Computed values

Calculations on F at the N site in amorphous HfO₂ and amorphous SiO₂ between TiN(001) electrodes with 1.7 additional O per nm² (in the electrode's outer plane at interface 1 (with the amorphous HfO2), at a site bonded to 5 Ti, 8.6×10¹³ per cm²) with DFT (PBEsol) (remark: one site in one model; only its sign was checked against measurements) yield a shift of the electron barrier (positive if the effective work function rises) of -0.08 eV.